| crystal | method | remark | electronic reaction energy [eV] | reaction free energy with each gas at 1 bar (200 °C) [eV] | reaction free energy with each gas at 1 bar (300 °C) [eV] | reaction free energy with each gas at 1 bar (400 °C) [eV] |
|---|---|---|---|---|---|---|
| overall reaction MoCl$_4$(g) + 2 HCOOH(g) → Mo(s) + 2 CO$_2$(g) + 4 HCl(g) | r²SCAN+rVV10//rev-vdW-DF2 | this method missed its lab check, putting depositions too far uphill | 0.97 | -1.02 | -1.37 | -1.71 |